| compound | space group | case | theory | remark | result |
|---|---|---|---|---|---|
| transition state of the gas-phase silylation Al(N(CH3)2)3 + SiH4 → Al(N(CH3)2)2(SiH3) + HN(CH3)2 | - | on the S = 0 spin surface | ωB97X-D3(BJ) | - | magnitude of ν_imag 1400 1/cm; aluminum–hydrogen interatomic distance for the additional bond joining the reactants 1.84 Å; Mayer bond order for the additional inter-reactant Al-H bond 0.21; sum of Hirshfeld charges on the atoms of the first reactant 0.07 e |
| wurtzite AlN | P63mc | vacancy of N next to interstitial H, charge -1, spin 1/2, about C1 symmetry, nucleus: Al with 1 H at 1.65 Å and 3 N at 1.94 to 1.96 Å, 3.08 Å from the atom with the most spin, mean of 2 alike | r²SCAN on HSE06 geometries | - | ²⁷Al nuclear quadrupole coupling constant (NQCC) 8.23 MHz; Voronoi spin population of the atom 0.118 electrons |
| first transition state for H2SO4-assisted hydrolysis of the Si–N bond in the silicon nitride cluster model Si(NH2)2F-NHSiH3 in aqueous solution | - | 3 further explicit waters, etchant at 1 mol/L, its parts already together, associative path; at this point: Si-O forms | B3LYP-D4/C-PCM | - | Si–N(leaving group) distance 1.687 Å; magnitude of the imaginary frequency ν‡ 35 1/cm; interatomic distance r(Si-O) for the developing bond 2.752 Å; angle of the bond being formed to the leaving-group bond 79 ° |
| Pt3Tl2 | P6_3/mmc, no. 194 | after r2SCAN structural relaxation | PBEsol | - | a-axis ρ₀λ figure of merit in the constant-mean-free-path approximation 77.5 ×10⁻¹⁶ Ω m²; ρλ along the c axis at constant λ 87.5 ×10⁻¹⁶ Ω m²; ρ×λ figure of merit (constant mean free path, from the isotropic average of the conductivity tensor) 80.6 ×10⁻¹⁶ Ω m² |
| CH3CH2OH* + Cl* → CH3CH2O* + HCl* on Mo(110) | - | - | rev-vdW-DF2 | this method missed its lab check | activation barrier with respect to the separately adsorbed reactants 1.29 eV |
| [In(OH)3-OSi(OH)3]⁻ + HF2⁻ reaction (In–O bond cleavage, aqueous, cluster model of In silicate) | - | 3 extra explicit H2O, [etchant] = 1 M, incoming ligand coordinates to the metal first | ωB97M-V/SMD//B3LYP-D4 | this method missed its lab check; continuum solvation is poor at so high a charge; includes the metal's uptake of water; the metal may hold too few waters; forms with a further bridge, which can be much lower, were left out | electronic energy of the third intermediate relative to the separated reactants (with the bond whole and a new group other than water on the metal) -93.9 kJ/mol; ΔE_elec of TS4 (In–O cleavage) vs. separated reactants -86.4 kJ/mol; electronic energy of the post-reaction complex with respect to the separated reactants -103.8 kJ/mol |
| amorphous SiO2 film surface with an areal OH density of 4.1/nm² | - | reaction [C11H19O2]* + Mo(CO)6 → [C11H19O2]Mo(CO)5* + CO at a full inhibitor layer of 2,2,6,6-tetramethyl-3,5-heptanedione (enol) (bound by Hthd + OH* → C11H19O2* + H2O; 1.4 per nm²), A = 1.45 nm² per cell | ωB97M-V//r²SCAN+rVV10 | not checked against measurements; an unconfirmed saddle; one patch of a glass that a learned potential made; the reference layer relaxed to a lower form; the slab has a lower form | apparent activation energy relative to the separated reactants 1.40 eV; activation energy E_a referenced to the adsorbed state 2.04 eV |
| monoclinic Ga2O3 | - | arsenic replacing gallium (AsGa), oct. Ga site, uncharged, defect conc. 1E20/cm³ | PBEsol (partly with r²SCAN force constants) + T-matrix and Boltzmann transport | the same calculation in r2SCAN missed its lab check; the longest shear waves are probably too slow | mode-averaged phonon-defect scattering rate at ν = 1 THz 0.20 ns⁻¹ |
| gaseous MoO2Cl2 | - | name: dichlorodioxomolybdenum | binary-encounter-Bethe (BEB) theory on Hartree-Fock orbitals with an ωB97M-V threshold | not checked against measurements; Hartree-Fock's electronic state may differ from DFT's | k_ion (Maxwellian electrons, k_BT = 2 eV) 8.4e-17 m³/s; k_ion (Maxwellian electrons, k_BT = 3 eV) 1.1e-15 m³/s; k_ion (Maxwellian electrons, k_BT = 5 eV) 9.7e-15 m³/s; k_ion (Maxwellian electrons, k_BT = 10 eV) 6.3e-14 m³/s |
| amorphous indium gallium zinc oxide with an atomic ratio of In:Ga:Zn = 3:1:2 | - | In atom (bonded to 5 O; 3.52 Å from the defect) at an O vacancy holding two H (charge +2; as one H on metal and a hydroxyl; the missing O was bonded to 4 In; nearest metals In at 2.0 Å, In at 2.2 Å, In at 2.3 Å, In at 2.5 Å and Ga at 3.5 Å) | HSE06 on r²SCAN geometries | such values missed their lab check, which had only other elements; a learned potential made the glass; includes a lasting rearrangement of the glass | ¹¹⁵In NMR quadrupolar coupling parameter C_Q -269 MHz |
| gaseous dimethylamine (HNMe2) | - | N atom (bonded to H and 2 C), free gas-phase molecule | RPBE ΔSCF on r²SCAN+rVV10 geometries | - | N 1s core-electron binding energy (CEBE) relative to vacuum after calibration to a single measured line 404.84 eV; N 1s binding energy shift relative to N bonded to 3 H in gas-phase NH3 -0.68 eV |
| amorphous InGaZnO4 of low density (5.24 g/cm³) | - | O atom (bonded to 2 In and 1 Ga at 1.84 to 2.10 Å), defect-free, quenched sample 6 | r²SCAN | such values missed their lab check; a learned potential made the glass | ¹⁷O quadrupolar coupling constant C_Q 5.38 MHz; η_Q 0.25 |